DFT results

With PET-MAD-S 1.6 (machine-learned potential), we obtain for KIF (space group I4/mmm) a volume per atom of 28 Å³/atom.

With LDA, we obtain for Sc6BiSbPS3 (space group C2) a volume per atom of 19 Å³/atom.